Calculated properties

Q: What does GGA-PBE give for NbWO<sub>4</sub> [Cmmm] (ε<sub>biax</sub> = -1.2% in the (001) plane)?
A: The maximum distance from W to its first-shell neighbors is 2.048 Å and the (001) out-of-plane strain is 1.068 %.

Q: What does MACE-MPA-0 (machine-learned potential) give for SrMg [Pm-3m] (remark: without LO-TO splitting)?
A: The ω<sub>max</sub>(Γ) is 158 cm^-1.